We ran r²SCAN+rVV10 on CuSc₆I₁₀ (P1̄) and found that its ρλ figure of merit along the worst transport axis is 111 ×10⁻¹⁶ Ω m².
We ran r²SCAN+rVV10 on C₁₂H₁₈S₆ (R3̄) and found that its me* is 6.30 m0.
We ran DFT (r2SCAN) on NiMnSe2 (P-3m1) and found that its average QTAIM charge of Ni is 0.65 e, its average QTAIM charge of Mn is 1.16 e and its average QTAIM charge of Se is -0.91 e.
We ran r²SCAN+rVV10 on Ag₃AuTe₂ (Ibam) and found that its partial DOS of Ag 4d states at EF per eV and Ag atom is 0.033, its partial DOS of Au 5d states at EF per eV and Au atom is 0.025, its partial DOS of Te 5s states at EF per eV and Te atom is 0.002 and its partial DOS of Te 5p states at EF per eV and Te atom is 0.19.
We ran DFT (r2SCAN) on RaPb2AtF5 (P4/nmm) and found that its calculated min. direct gap is 3.12 eV, its calculated SOC-corrected band gap is 2.04 eV and its calculated spin-orbit-corrected direct band-gap energy is 2.06 eV.
When CrTi₂V₃(PO₄)₆ (P1) is calculated with r²SCAN+U shifted to the HSE06 gap, the absorption threshold for vertical transitions at α = 1 μm⁻¹ is 2.92 eV, the calculated absorption onset relative to the band gap is 0.02 eV, the absorption threshold for vertical transitions at α = 10 μm⁻¹ is 5.03 eV, the absorption coefficient at 589 nm from direct transitions is 0.00 per μm and the ideal solar conversion efficiency of a 0.5 micron thick PV cell without phonon-assisted absorption is 3.9 %.
When Ba₂PdH₄ (Pnma) is calculated with DFT (r2SCAN), the slope of Eg versus pressure is 12.3 meV/GPa, the calculated slope of Eg versus the natural logarithm of volume is -0.50 eV, the calculated volume deformation potential of the minimum direct band gap is -0.03 eV and the bulk modulus under hydrostatic loading is 40.6 GPa.
When ordered Zr₀.₅Ti₀.₅S₂ (P3̄m1) is calculated with r²SCAN+rVV10, the bulk modulus B is 39 GPa.
When SbP₅ (Cm) is calculated with hybrid DFT (HSE06), the calculated min. direct gap is 1.27 eV, the calculated SOC-corrected band gap is 1.03 eV and the calculated spin-orbit-corrected direct band-gap energy is 1.26 eV.
When CeFeSi (P4/nmm) is calculated with DFT (r2SCAN), the Si 3p electron count per atom (filled states) is 2.9 and the silicon 3p band centre (filled states only, Fermi level at zero) is -2.83 eV.
When Ca₃Al₂Sb₄ (Pnnm) is calculated with r²SCAN+rVV10, the me* along c is 0.12 m0, the electron effective mass along b is 1.0 m0 and the effective electron mass in the a direction is 1.4 m0.
We ran DFT (r2SCAN) on Pr₅Ge₃C (P6₃/mcm) and found that its carbon 2p band centre (filled states only, Fermi level at zero) is -1.33 eV.
We ran DFT (r2SCAN) on Mg5Au4Al (P4/mmm) and found that its interband contribution to ε2 at 0.5 eV is 84, its interband contribution to ε2 at 0.75 eV is 45, its interband contribution to ε2 at 1 eV is 43, its interband contribution to ε2 at 1.25 eV is 44, its interband contribution to ε2 at 1.5 eV is 31 and its interband contribution to ε2 at 2 eV is 12.
When Ac₂SnBr₈ (C2/m) is calculated with r²SCAN+rVV10, the average QTAIM charge of Ac is 2.16 e, the average QTAIM charge of Sn is 1.21 e and the average QTAIM charge of Br is -0.69 e.
We ran r²SCAN+rVV10 on C₆H₂₂CuN₄O₈ (P1̄) and found that its magnetization M is 0.02 μ_B/atom.
We ran DFT (r2SCAN) on BaSnGe (P63/mmc) and found that its electric field gradient Vzz at Sn is -11.5 ×10²¹ V/m², its tin electric field gradient (EFG) asymmetry parameter is 0.00, its electric field gradient Vzz at Ge is -4.27 ×10²¹ V/m², its germanium electric field gradient (EFG) asymmetry parameter is 0.00, its absolute value of eQV_zz/h at the germanium nucleus is 20.2 MHz and its highest NQR transition frequency for Ge is 3.37 MHz.